Calculations on an O atom (neighbours Ga at 1.81 Å (which has 4 O), In at 2.09 Å (5 O), Zn at 2.18 Å (5 O), In at 2.41 Å (5 O)) in low-density a-InGaZnO4 model with ρ = 4.75 g·cm⁻³ (pristine structure from quench run 8) with r2SCAN ΔSCF (remark: not checked against measurements; a learned potential made the glass) yield a core-electron binding energy shift ΔCEBE of O 1s from the O mean in the defect-free film of -0.06 eV.